Crystal  Space group  Method  States at the Fermi level [per eV per atom]
MgSrZn10  Pmmm, no. 47  DFT (r2SCAN)  0.27
CaCu5In2  Immm, no. 71  DFT (r2SCAN)  0.34
Sc2RhZn16  R3m  DFT (r2SCAN)  0.42
ScZrPd2  Cmcm  DFT (r2SCAN)  0.71
Co2Ga9Sr  P6/mmm, no. 191  DFT (r2SCAN)  0.13
CuLa2MnS5  Cmc2_1, no. 36  DFT (r2SCAN)  0.35
Al2C2CrTa3  P3m1, no. 156  DFT (r2SCAN)  0.33
Pt6CuSn  Fm-3m  DFT (r2SCAN)  0.84
La6Ge2Sb3Te  C2/m  r²SCAN+rVV10  0.52
LaSn2Sr  P4/mmm, no. 123  DFT (r2SCAN)  0.54
Co2Fe4GeSi  P-4m2, no. 115  DFT (r2SCAN)  0.65
Mo3Nb2V  P4/mmm, no. 123  DFT (r2SCAN)  0.61
Dy5Tl3  P6_3/mcm, no. 193  DFT (r2SCAN)  1.07
Pd5Sn2  Cccm, no. 66  DFT (r2SCAN)  0.37
AuPtY  Cmcm, no. 63  DFT (r2SCAN)  0.49
GeIn4  C2/m, no. 12  DFT (r2SCAN)  0.38